formula; space group; theory; result
Nb2Te4O13; P-1; r2SCAN; distance to the next valence band 0.01 eV
Mg4Pd3In8; P-4m2; r2SCAN; energy of formation -0.31 eV per atom
ZrCuIn; P63mc; r2SCAN; "permittivity at 633 nm (ε1) 5.2; permittivity at 633 nm (ε2) 18"
LaMg2Ni3; P6/mmm; r2SCAN; "plasma frequency 4.18 eV; rms Fermi velocity 5.51 ×10⁵ m/s; resistivity times mean free path 15.9 ×10⁻¹⁶ Ω m²; lowest plasma frequency 3.49 eV; highest plasma frequency 5.29 eV; resistivity times mean free path along best axis 10.7 ×10⁻¹⁶ Ω m²"
C8H16N4O2; P21/c; r2SCAN+rVV10 shifted to the HSE06 gap; "refractive index at long wavelengths 1.65; electronic permittivity 2.74; refractive index at 589 nm 1.67; birefringence at long wavelengths 0.009; birefringence at 589 nm 0.006; Abbe number 63"
Co2TaGa; Fm-3m; r2SCAN with spin–orbit coupling; "orbital moments (spins along a, Co) 0.049 μB; orbital moments (spins along a, Ta) 0.002 μB"
Nd2SnS5; Pbam; r2SCAN; "electron mass (along c) 0.20 m_e; electron mass (along b) 0.20 m_e; electron mass (along a) 0.27 m_e"
V6FeGa; Pm-3; r2SCAN; "electrons per atom (filled shells, V 3d) 4.0; band centre from the Fermi level (filled shells, V 3d) -1.71 eV; electrons per atom (filled shells, Fe 3d) 6.8; band centre from the Fermi level (filled shells, Fe 3d) -2.45 eV; electrons per atom (filled shells, Ga 4s) 1.2; band centre from the Fermi level (filled shells, Ga 4s) -7.57 eV"